| compound | space group | case | method | remark | result |
|---|---|---|---|---|---|
| indium gallium oxide (amorphous, 1 In per 5 Ga) | - | O atom (neighbours Ga at 1.87 Å (which has 3 O), In at 2.13 Å (5 O), Ga at 2.15 Å (5 O), In at 2.23 Å (5 O); 3.27 Å from the defect) at an O vacancy holding one H (charge 0; as H on metal; the missing O was bonded to 1 In and 2 Ga; nearest metals Ga at 1.7 Å, In at 1.9 Å, Ga at 2.3 Å, Ga at 3.3 Å and In at 3.4 Å) | r2SCAN | a learned potential made the glass; this form is never the stable one in HSE06 | net s spin on the atom (in its PAW sphere) 0.008 electrons; net p spin on the atom (in its PAW sphere) 0.061 electrons |
| O vacancy near the interface of amorphous Al$_{2}$O$_{3}$ on single-layer WSe$_{2}$ | - | distance to interface 1 = 5.8 Å, in a-Al$_{2}$O$_{3}$, Al coordination number 4 | HSE06+D3(BJ) | one site in one model | net spin moment (charge state +1) 1 μB; shortest distance across the vacancy, Al-Al (charge state +1) 2.96 Å; largest Hirshfeld spin of one atom, on Al (charge state +1) 0.24 μB |
| fluorinated monoclinic ZrO2(-111), with 18.0 F per nm² | - | ligand transfer F* + AlCl(CH3)2 → Cl* + AlF(CH3)2, which hands Cl to a top Zr atom (originally bonded to 5 F and 3 O; already with 2 Cl in place of as many F), 1.33 nm² cell | rev-vdW-DF2//r²SCAN+rVV10 | not checked against measurements; the starting surface has a lower form; the surface is metastable, as it has a lower form | adsorption energy before reaction (negative if bound) -1.17 eV; reaction energy (from the separated reactants to the adsorbed products, before desorption) -0.79 eV |
| gaseous WCl3 | - | name: tungsten trichloride | binary-encounter-Bethe (BEB) theory on G0W0 levels//ωB97X-D3(BJ) | not checked against measurements | total electron-impact ionization cross section at 70 eV 15.6 Å²; total electron-impact ionization cross section at 100 eV 14.9 Å²; total electron-impact ionization cross section at 200 eV 11.5 Å²; total electron-impact ionization cross section at 500 eV 6.60 Å²; total electron-impact ionization cross section at 1000 eV 3.96 Å² |
| wurtzite GaN | - | defect pair of Ga-site Al and H at an interstitial site, spin-polarized, total moment 1 μB at charge state 0 and 0 μB at charge state -1 | DD-r²SCAN | one charge is never the lowest (negative U); the pair isn't bound at some charges; such values missed their lab check | emission width at 0 K (hole capture at charge -1) 0.47 eV |
| 4H polytype SiC(11-20), adsorbed H coverage 14.9 nm⁻² on the initially clean surface | - | reaction 1/2 H2(g) → H(surface), surface unit cell of 1.07 nm² | HSE06//r²SCAN+rVV10 | r2SCAN+rVV10 missed its lab check on metals | mean reaction energy (from zero up to this coverage) -1.31 eV; mean reaction energy (from 11.2 per nm² up to this coverage) -1.33 eV |
| initially bare Si(100), with buckled dimers (p(2×2)), after adding 10.2 Cl per nm² | - | one impact of a neutral 50 eV Ar atom, incident along the normal, aimed at a point 0.1 Å from the highest atom, which is Cl, on a line that passes 0.10 Å from Cl 1.0 Å above the top and 1.68 Å from Si at the top, slab at 0 K, depths below the host's highest atom, negative above it | r²SCAN molecular dynamics | one trajectory, not a mean | depth of the projectile (at 61.7 fs) -1.73 Å; depth of the projectile (at 102.9 fs) -1.71 Å; depth of the projectile (at 144.9 fs) -1.75 Å |
| gallium zinc oxide (amorphous, 2 Ga per 1 Zn) | - | O atom (bonded to 3 Ga; 2.88 Å from the defect) at an O vacancy holding one H (charge +1; as H on metal; the missing O was bonded to 2 Ga and 1 Zn; nearest metals Ga at 2.1 Å, Zn at 2.4 Å, Ga at 2.5 Å, Ga at 2.6 Å and Zn at 3.2 Å) | r2SCAN | such values missed their lab check; a learned potential made the glass | quadrupole coupling C_Q of ¹⁷O 4.53 MHz; field-gradient asymmetry η 0.17 |
| α-cristobalite SiO$_{2}$(101) with 4.9 Q³ silanols/nm² | - | Zr atom (in C6H18N3O3Zr; bonded to 3 N, and to 2 O of the surface) of the adsorbed product of the step O-Zr(NMe2)3* + O3 → O-Zr(NMe2)2(NMeCH2-OOOH)* (earlier: Zr(NMe2)4 binds at O-H and loses NMe2 as HNMe2), coverage = 0.61/nm2 | PBEsol ΔSCF on r²SCAN+rVV10 geometries | its lab check passed, but had no case like this; its calibration, in a metal, may not carry over; the product may have lower forms; less sure for a transition metal in a compound | core-level Zr 3d5/2 binding energy (from the vacuum level of the adsorbate-free surface, calibrated to one measured line) 186.12 eV |
| monoclinic HfO$_{2}$ | P2$_{1}$/c | defect pair of Hf-site Si and Hf-site Ti, q = -1, S = 1/2, approximately C1 symmetry | r²SCAN on HSE06 geometries | - | net spin on all the Hf atoms 0.03 electrons; net spin on all the O atoms 0.08 electrons; net spin on all the Si atoms 0.00 electrons; net spin on all the Ti atoms 0.88 electrons |
| polar orthorhombic (Pca21) ZrO2 with Al on 12.5% of the cation sites and compensating vacancies on 3.12% of the O sites, with the dopants clustered on neighbouring sites | - | stress-free, Zr28Al4O62 cell, single domain, axis 1 the long one and 3 along the polarization as counted from fluorite | HSE06 | not checked against measurements; uncertain, as one strain is very soft | piezoelectric constant d33 -5.8 pm/V; piezoelectric constant d31 -6.0 pm/V; piezoelectric constant d32 -5.5 pm/V; piezoelectric constant d15 -4.1 pm/V; piezoelectric constant d24 7.3 pm/V |
| w-AlN | - | defect pair of Al-site Mg and an Al-site vacancy, μ$_{tot}$(q = +2) = 2 μB, μ$_{tot}$(q = +1) = 1 μB, q = +1 in a metastable atomic configuration | DD-r²SCAN | the same atoms are lower as another defect; one charge is never the lowest (negative U); from an extrapolated curve; such barriers missed their lab check, and real ones can be far lower | classical capture barrier from the configuration-coordinate curves (hole capture at charge +1) 0.10 eV |